NaBaSrO6I in No. 216 was studied in MACE-MPA-0 (machine-learned potential), where its ΔH_f equals -1.95 eV/atom.
CaVO3 in R-3c was studied in MS-PBEl (remark: doubtful: it includes the strain energy of another functional's geometry), where its ΔH_f equals -2.70 eV/atom.
Within HSE06, the lithium scandium bismuth telluride Li2ScBiTe4 in No. 10 is found to have a ΔH_f of -0.97 eV/atom.
Within PET-OMat-S (machine-learned potential), NbNi intermetallic in No. 11 is found to have a ΔH_f of -0.16 eV/atom. In experiments on NbNi (phase not stated), the formation enthalpy is -45.2 kJ/mol, or -0.234 eV/atom.
Ca3Pt4Zn intermetallic in No. 139 was studied in r2SCAN+D3(BJ)-ATM, where its ΔH_f equals -0.75 eV/atom.
Sc2Co2MnFeGe4 in No. 21 was studied in LDA (remark: not the ground state; doubtful), where its ΔH_f equals -0.52 eV/atom.
Within r2SCAN, Ba4N2Se in No. 63 is found to have a ΔH_f of -1.05 eV/atom.
Within r2SCAN, BaPd2Au4 intermetallic in No. 139 is found to have a ΔH_f of -0.42 eV/atom.